diamond cubic Si (Fd3̄m), technetium interstitial, charge -1, spin 1, about Td symmetry, nucleus: Tc with 10 Si at 2.44 to 2.72 Å, part of the defect and with the most spin by r2SCAN on HSE06 geometries (remark: sensitive to the k-mesh) → Voronoi spin population of the atom 0.793 electrons
m-HfO₂, nitrogen interstitial adjacent to the hydrogen interstitial, charge -1, spin 1/2, about C1 symmetry, nucleus: Hf with 7 O at 2.05 to 2.36 Å and 1 N at 2.32 Å, 2.32 Å from the atom with the most spin by PBEsol on HSE06 geometries (remark: this charge is never the stable one) → Voronoi spin population of the atom 0.032 electrons
3C-SiC, missing carbon atom, 3C polytype, charge +1, spin 1/2, about Cs symmetry, nucleus: Si with 4 C at 1.87 to 1.88 Å, 4.5 Å from the atom with the most spin, mean of 4 alike by hybrid DFT (HSE06) → Voronoi spin population of the atom 0.004 electrons, PAW-sphere s spin population of the atom 0.001 electrons, net p-electron spin within the atom's projector augmented-wave sphere 0.001 electrons
β-Si₃N₄, tantalum interstitial, charge -2, spin 1/2, about C1 symmetry, nucleus: Si with 4 N at 1.83 to 1.93 Å, 2.85 Å from the atom with the most spin by DD-PBE0 on HSE06 geometries (remark: a lower, rearranged state exists) → Voronoi spin population of the atom 0.010 electrons